compound; space group; functional; remark; result
triclinic AlGa₃S₆; #1; r2SCAN+D3(BJ)-ATM; doubtful; directional harmonic mean hole mass ⟨1/m_h*⟩⁻¹ 1.022 mₑ
triclinic BiSe₂S₃F; #1; r2SCAN+D3(BJ); doubtful: the gap is so narrow that the bands may be inverted; directional harmonic mean hole mass ⟨1/m_h*⟩⁻¹ 0.448 mₑ
monoclinic Mg₂Ge₂PN₃; #5; r2SCAN meta-GGA; -; "directional harmonic mean hole mass ⟨1/m_h*⟩⁻¹ 1.004 mₑ; Voigt–Reuss–Hill shear modulus 63.80 GPa; aggregate Young's modulus Y (VRH) 163.6 GPa; highest Γ-point phonon frequency of the simulation cell 685.2 1/cm; E_mix (ref. MgGeP₂ and MgGeN₂, both I4̄2d) 139.8 meV per atom; Hill-averaged Poisson ratio 0.282"
cubic MgTiRhTl; #216; DFT (PBEsol); -; "directional harmonic mean hole mass ⟨1/m_h*⟩⁻¹ 0.858 mₑ; Voigt–Reuss–Hill shear modulus 20.31 GPa; aggregate Young's modulus Y (VRH) 57.86 GPa; c11 133.6 GPa; c12 124.9 GPa"
monoclinic Y₂In₂Se₃S₃; #8; r2SCAN+D3(BJ); -; "directional harmonic mean hole mass ⟨1/m_h*⟩⁻¹ 0.650 mₑ; highest Γ-point phonon frequency of the simulation cell 355.9 1/cm; E_mix (ref. YInSe₃ and YInS₃, both P3m1) 3.905 meV per atom"
rhombohedral ZnSb₂Se; #160; r2SCAN+D3(BJ); doubtful: the gap is so narrow that the bands may be inverted; directional harmonic mean hole mass ⟨1/m_h*⟩⁻¹ 0.157 mₑ
monoclinic Cs₂Pb₂STe₂; #12; DFT-LDA; -; directional harmonic mean hole mass ⟨1/m_h*⟩⁻¹ 1.303 mₑ
cubic CaSrSi; #216; TASK; -; directional harmonic mean hole mass ⟨1/m_h*⟩⁻¹ 0.800 mₑ
rhombohedral In₃Se₂SF₃; #155; r2SCAN meta-GGA; doubtful; directional harmonic mean hole mass ⟨1/m_h*⟩⁻¹ 1.197 mₑ
orthorhombic BaCdPt₂O₆; #38; DFT-LDA; doubtful; directional harmonic mean hole mass ⟨1/m_h*⟩⁻¹ 2.067 mₑ
rhombohedral BaSrPBr; #160; DFT (PBEsol); doubtful; directional harmonic mean hole mass ⟨1/m_h*⟩⁻¹ 1.686 mₑ
tetragonal BeAu₂SiS₄; #82; EV93; doubtful; directional harmonic mean hole mass ⟨1/m_h*⟩⁻¹ 1.065 mₑ